First-principles data

compound & space group & case & method & remark & result \\
\hline
In2Al3P4Sb & R3m & +2% biaxial strain in the (11-20) plane & r2SCAN meta-GGA & - & computed minimum direct band gap 0.620 eV \\
AgMnO2 & C2/m, #12 & -2% biaxial strain in the (100) plane & DFT (PBEsol) & not the ground state & atomic volume 12.0 Å3/atom \\